At the r2SCAN level, monoclinic Sr2MgF6 (P21/c) shows an average QTAIM charge of Sr of 1.73 e, an average QTAIM charge of Mg of 1.78 e and an average QTAIM charge of F of -0.87 e.